Calculated properties

Formula, Symmetry, Method, Electron DOS effective mass [m0], Nc at 300 K [per cm³], Energy offset of the second conduction band from the first [eV], Effective mass of holes [m0], Valence-band density-of-states effective mass [m0], NV (300 K) [per cm³]
Ba2Zr6BCl17, I4/m, r2SCAN+rVV10, 4.0, 2e+20, 0.82, 2.6, 13, 1.2e+21